Simulation summary

1. clean (110) facet of Mo, reaction MoO2Br2 → MoO2Br* + Br* at a full inhibitor layer of (dimethylamino)trimethylsilane (bound by SiMe3(NMe2) → SiC5H14N* + ½ H2; 2.0 per nm²), slab cell with a surface area of 1.54 nm²: rev-vdW-DF2//r²SCAN+rVV10 (remark: not checked against measurements; other bonds change too; the inhibitors move aside, over an unknown barrier) reaction energy with the products still adsorbed, referenced to the separated reactants -4.47 eV
2. non-crystalline Ga-Zn oxide of metal composition Ga:Zn = 1:5, H atom (neighbours Ga at 1.70 Å (which has 3 O), Ga at 1.73 Å (3 O); nearest O at 2.65 and 2.68 Å) at an O vacancy holding one H (charge 0; as H on metal; the missing O was bonded to 2 Ga and 1 Zn; nearest metals Ga at 1.9 Å, Ga at 2.0 Å, Ga at 2.5 Å, Zn at 2.5 Å and Zn at 3.1 Å): LAK on r²SCAN geometries (remark: a learned potential made the glass; this form is never the stable one in HSE06) s-orbital spin population in the atom's PAW sphere 0.006 electrons
3. the gas-phase ion-pair formation e⁻ + MoOCl(OEt) → MoOCl⁻ + OEt⁺ (rearranged) + e⁻: r²SCAN-D4//ωB97X-D3(BJ) (remark: not checked against measurements; a ground state's spin is unsure) 0 K thermochemical limit for the reaction 9.19 eV
4. wurtzite-type CoO(0001) surface with a bridging OH coverage of 5.7 nm⁻² (model of the native oxide of Co), reaction [C5H7O2]* + MoCl5 → Cl* + [C5H7O2]MoCl4* at a full inhibitor layer of acetylacetone (enol) (bound by Hacac + OH* → C5H7O2* + H2O; 2.8 per nm²), 1.40 nm² periodic slab, gas held at 10 Pa: transition-state theory on r²SCAN+rVV10 (remark: not checked against measurements; from a constrained structure, not a true saddle; its electronic state is in doubt; with estimated vibrations) log10(A / s⁻¹) for the reaction from the adsorbed state at 400 °C 13.5, log10 of the rate constant from the adsorbed state in s⁻¹ at 400 °C -4.6
5. ScCl₃(AsH₃)⁺ → ScCl₃⁺ + AsH₃ (gas phase): ωB97M-V//ωB97X-D3(BJ) (remark: not checked against measurements) fragmentation energy at 0 K 1.80 eV
6. one Sn-for-Al substitution 1.1 Å deep in Al₃Ti(110) with Al termination: rev-vdW-DF2 perpendicular height of tin measured from the outermost atoms of the clean surface -0.85 Å, off-site displacement of Sn 0.26 Å, shortest Sn–Ti distance 2.73 Å, shortest Sn–Al distance 2.83 Å, q_Bader(Sn) -1.05 e, maximal displacement magnitude among host atoms 0.16 Å
7. aqueous conversion of [LaCl(OH)(H2O)7]⁺ (capped square antiprismatic, singlet) to [LaCl(OH)(H2O)5]⁺ (pentagonal bipyramidal, singlet), liquid water as the balancing species: LC-ωPBE-D3(BJ)/SMD//B3LYP-D4 with no outer waters (remark: not checked against measurements) ΔG°(25 °C) -20.2 kJ/mol
8. N_O defect in a-In-Ga-Zn-O with a cation ratio of In:Ga:Zn = 1:3:2, O site originally coordinated by Ga (1.89 Å) and three Zn (1.99, 1.99 and 2.00 Å): HSE06 (remark: a learned potential made the glass; not checked against measurements, and a related check on crystals missed; a single hole may be bound too weakly; one site in one model) effective U parameter (correlation energy) -0.57 eV
9. isolated neutral He–V diatomic system, vs. Ecm, classical scattering on the repulsive part of V(r), lowest state found: scalar-relativistic PBE0 (remark: not checked against measurements) elastic momentum-transfer cross section Qm at 100 eV 1.23 Å², elastic momentum-transfer cross section Qm at 300 eV 0.572 Å², elastic momentum-transfer cross section Qm at 1000 eV 0.217 Å², elastic momentum-transfer cross section Qm at 3000 eV 0.0698 Å²
10. clean (0001) facet of Ru, inhibitor layer of isopropanol (bound by iPrOH → C3H7O* + ½ H2), slab cell with a surface area of 1.57 nm²: RPBE//r²SCAN+rVV10 (remark: r2SCAN+rVV10 missed its lab check on layers' densities and losses) reaction energy per additional molecule on increasing the coverage from 3.8 to 4.4 nm⁻² 1.61 eV
11. COH(a) → OH(a) + C(a), Al₃Sc(111), Al/Sc termination: rev-vdW-DF2 (remark: not checked against measurements; an adsorbed atom has sunk below the surface) ΔE_rxn (species adsorbed separately) -2.33 eV
12. Mo₂C [Pbcn], Al interstitial (Alᵢ): r2SCAN (remark: not checked against measurements) solution energy of Al relative to bulk Al 4.48 eV
13. α-cristobalite SiO₂(101) with 4.9 Q3 silanols (single Si-OH) per nm², reaction O-AlMe2* + H → O-AlMe(CH2)* + H2 (hydrogen abstraction by a radical; following O-H* + AlMe3 → O-AlMe2* + CH4; the grafted Al is bonded to one O and one OH of the surface), lateral cell area of 1.63 nm²: RPBE//r²SCAN+rVV10 (remark: not checked against measurements) activation barrier relative to the adsorbed state 0.16 eV, apparent activation energy (TS relative to the separated reactants) 0.22 eV, reverse activation energy from the adsorbed products 0.44 eV, maximum uphill energy along the full pathway through desorption, from any state to any later one 0.22 eV
14. bare m-HfO₂(1̄11) surface, C atom (in C4H12NSi; bonded to 3 H and N; one of 2 alike) of reacted SiMe2(NMe2)2 (split into C4H12NSi (on Hf and O) and C2H6N (on Hf)), areal coverage of 0.76 per square nanometer: r²SCAN on r²SCAN+rVV10 geometries (remark: other products may be lower) C Bader charge (ground state) 0.31 e, QTAIM charge of C in the presence of the core hole, including the hole's charge -0.78 e, Bader electrons gained by the adsorbate upon core-hole creation (overestimates the charge transfer) 0.14, max–min spread in initial-state C 1s chemical shifts among like atoms 0.07 eV
15. non-crystalline InGaZnO₄ formed by cooling at 270 kelvin per picosecond, O atom (of a hydroxyl; neighbours Ga at 1.89 Å (which has 5 O), In at 2.27 Å (6 O), Ga at 2.31 Å (5 O); H at 1.002 Å; 1.0 Å from the defect) at interstitial H (charge +1; as a hydroxyl; nearest metals Ga at 2.5 Å, Ga at 2.6 Å, Ga at 2.7 Å, In at 2.8 Å and Zn at 2.8 Å): HSE06 on r²SCAN geometries (remark: such values missed their lab check; a learned potential made the glass) C_Q(¹⁷O) -5.01 MHz, electric-field-gradient (EFG) asymmetry η 0.72
16. a-InGaZnO (In:Ga:Zn = 2:3:1), O atom (bonded to 2 Ga and 1 Zn at 1.83 to 2.00 Å), pristine, quenched model 1: r²SCAN with semicore states (remark: such values missed their lab check; a learned potential made the glass) C_Q(¹⁷O) 4.23 MHz
17. TiO₂ rutile with mixed substitutional and interstitial Mg doping (1 Ti-site Mg and 1 Mg_i per 8 f.u.), most stable ordering identified (P1), optimized at zero stress, undistorted rutile axes labeled so that a ≤ b: LDA (remark: the same calculation in r2SCAN+rVV10 missed its lab check; undoped rutile TiO2 comes out much too soft) frequency of the soft mode polarized along a 186 cm^-1, frequency of the b-polarised soft phonon 186 cm^-1, wavenumber of the soft transverse optical phonon polarised along c 147 cm^-1, a-axis soft-mode contribution normalized to the a-axis ionic dielectric constant 0.14, fractional soft-mode contribution to ε_ion along b 0.17, soft-mode dielectric strength normalised to the sum over all polar phonons (E ∥ c) 0.25
18. freestanding 2H-WSe₂ (monolayer, 4% biaxial tensile strain) with one W interstitial inside the sheet: HSE06 (remark: may be a broken-symmetry spin state; such sites, shapes and spins missed their lab check) μ_spin, net, at charge -1 1 Bohr magnetons
19. vapor-phase AlH(AsH₃) splitting into neutral AlH and AsH₃ fragments: r²SCAN-D4//ωB97X-D3(BJ) (remark: not checked against measurements; the neutral has a lower form) bond dissociation energy D_0 0.26 eV
20. SiH₂(OSiH₃)–OSiH₃ + F⁻ reaction in water (Si–O cleavage, cluster model of HSQ), plus 3 explicit H2O, etchant conc. 1 M, proceeding associatively: ωB97M-V/C-PCM//B3LYP-D4 (remark: this method missed its lab check; rough, as its top isn't a saddle) ΔG‡(25 °C, largest rise from reactants or any earlier minimum) 118.5 kJ/mol, decadic logarithm of the Eyring–Polanyi rate per bond in s⁻¹ at 25 °C with etchant at 1 mol dm⁻³ -8.0
21. tetragonal (P42/nmc) HfO2 with Yb on 6.25% of the cation sites and compensating vacancies on 1.56% of the O sites, stress-free, one quasi-random Hf30Yb2O63 cell: PBEsol (remark: not checked against measurements) min(apc, bpc, cpc) 5.058 Å, intermediate pseudocubic lattice constant 5.065 Å, longest pseudocubic lattice parameter 5.142 Å
22. ScAl [Pm3̄m], H at a vacancy trap on the Sc sublattice, H adjacent to 2 Al and 3 Sc, including the cost of creating the Sc vacancy, relative to gas-phase H₂ and pure scandium: PBEsol on rescaled r²SCAN geometries (remark: not checked against measurements) solution energy E_sol excluding zero-point energy 1.32 eV, ZPE-corrected solution energy (ZPE from r2SCAN) 1.35 eV
23. stack of two antiparallel PtS₂ monolayers slipping from the AbC AcB to the AbC BaC stacking sequence, 4 GPa pressure applied perpendicular to the layers, first letter is the lowest site, anion sites in capitals: optB86b-vdW (remark: the same calculation in r2SCAN+rVV10 missed its lab check; sensitive to the choice of valence shells) shear DW width (FK model) 1.98 nm
24. NH₂/NH-terminated amorphous Si₃N₄ (4.3 NH₂/nm², 4.3 NH/nm²), reaction N-H* + HfCl4 → N-HfCl3* + HCl at a full inhibitor layer of 1,2-ethanedithiol (bound by ethanedithiol + NH2* → C2H5S2* + NH3; 3.4 per nm²), less one molecule per cell,, slab cell with a surface area of 1.16 nm²: ωB97M-V//r²SCAN+rVV10 (remark: not checked against measurements; a lower path may exist; an unconfirmed saddle; its edge-sharing tetrahedra may be unusually reactive; one patch of a glass that a learned potential made; the reference layer relaxed to a lower form; the slab has a lower form) apparent barrier (transition state vs. separated reactants) 0.31 eV, activation energy from the adsorbed state 1.80 eV, TS energy on the inhibited surface relative to that on the uninhibited surface, each at its best site 1.64 eV
25. the gas-phase reaction TeH(nPr) → TeH2 + propene: transition-state theory on ωB97M-V//PBE0-D3(BJ) (remark: not checked against measurements; spin-contaminated) base-10 logarithm of the high-pressure limiting rate constant (in s⁻¹) at 200 °C -9.6, base-10 logarithm of the high-pressure limiting rate constant (in s⁻¹) at 300 °C -5.4, base-10 logarithm of the high-pressure limiting rate constant (in s⁻¹) at 400 °C -2.4
26. nitrogen-containing SiO₂ on the (110) surface of silicon, O atom (bonded to 2 Si at 1.60 to 1.66 Å with an angle of 158°; 3.2 Å from the defect's centre; 0.7 Å into the amorphous SiO2 from the interface) at a Si dangling bond (backed by three Si, a centre of the Pb family) (charge -1; 0.4 Å into the Si from the interface) in a stack: HSE06 ΔSCF (remark: atoms' shifts narrowly missed their lab check; one small model of the interface) ΔBE (O 1s, same atom, with defect minus without) -0.59 eV
27. bare W(110), reaction HfCl4 → HfCl3* + Cl* at a full inhibitor layer of isopropanol (bound by iPrOH → C3H7O* + ½ H2; 4.0 per nm²), less one molecule per cell,, 1.48 nm² cell, gas at 10 Pa: transition-state theory on rev-vdW-DF2//r²SCAN+rVV10 (remark: not checked against measurements; an unconfirmed saddle; with estimated vibrations) log10 of net reaction events per site per second at 150 °C, disregarding competing reactions 4.2, log10 of net reaction events per site per second at 250 °C, disregarding competing reactions 4.1, log10 of net reaction events per site per second at 350 °C, disregarding competing reactions 3.5
28. silicon (100)-(2×1) with a single hydrogen on each dimer atom, etch step (*Ge)2(*SiH)SiF + HF(g) + H2O(g) → (*Ge)2SiF2 + *SiH2 + H2O(g) (HF breaking the Si-Si dimer bond, with H2O as the proton's relay; Ge in place of two of the site's Si neighbours), A = 1.18 nm² per surface cell: transition-state theory on HSE06-D3(BJ)//r²SCAN+rVV10 (remark: r2SCAN+rVV10 missed its lab check on barriers) log10 of the rate coefficient in s⁻¹ for crossing the activation barrier from the adsorbed state, 25 °C -6.1, log10 of the rate coefficient in s⁻¹ for crossing the activation barrier from the adsorbed state, 250 °C 1.3, log10 of the rate coefficient in s⁻¹ for crossing the activation barrier from the adsorbed state, 600 °C 5.1
29. La_Al substitutional defect in an Mo(110)/amorphous Al₂O₃/Mo(110) metal-insulator-metal stack, in amorphous Al₂O₃, 5.6 Å from the outermost electrode layer at interface 1, site with 4 O nearest neighbours, areal density 8.9×10¹³ cm⁻²: LAK (remark: one site in one model) number of electrons transferred from the defect to the electrode (Bader) -0.17, Bader charge of the La atom 2.16 e
30. monoclinic Ga₂O₃, C interstitial (Cᵢ), M_tot = 1 μ_B at q = +1, M_tot = 0 μ_B at q = 0, metastable state at q = +1: r2SCAN (remark: one charge is never the lowest (negative U); the host also self-traps holes; such barriers missed their lab check, and real ones can be far lower) hole capture barrier from Marcus theory (initial charge state 0) 0.19 eV
31. reaction [Ni(H₂O)₆]²⁺ + C₆H₄O₂²⁻ ⇌ [Ni(C₆H₄O₂)(H₂O)₄] + 2 H₂O in aqueous solution, ligand, in any protonation state: catecholate: r²SCAN-D4/SMD//B3LYP-D4 with 12 explicit outer waters (remark: the same calculation in ωB97M-V/SMD missed its lab check; the method's mean absolute error on like measurements is 1.9 log units) log10 of the complex formation constant at 25 °C 15.2
32. the reaction SiHOCH(CH2N(CH3)2)(CH3)* → dmap* + SiH* on Cu(111), dmap: 1-dimethylamino-2-propoxide: harmonic transition-state theory on optB88-vdW//rev-vdW-DF2 (remark: the same calculation in rev-vdW-DF2 missed its lab check on barriers) 200 °C forward rate constant, log10(k/s⁻¹) 0.1, 300 °C forward rate constant, log10(k/s⁻¹) 2.2, 400 °C forward rate constant, log10(k/s⁻¹) 3.8, log10 of the backward rate constant in site⁻¹ s⁻¹ at 300 °C and unit coverages 8.9